DFT results

We ran HSE06-D3(BJ)//r²SCAN+rVV10 with a ωB97M-V cluster correction on the reaction PH3(g) → PH2* + H* (dissociative adsorption) at the two atoms of one dimer (bare Si and bare Si) on H-terminated Si(001)-(2×1) except at the reaction site (in-plane supercell area 2.36 nm²) (remark: not checked against measurements) and found that its ΔE_ads before reaction (negative if bound) is -1.10 eV and its energy change on going from the separated reactants to the product is -2.54 eV.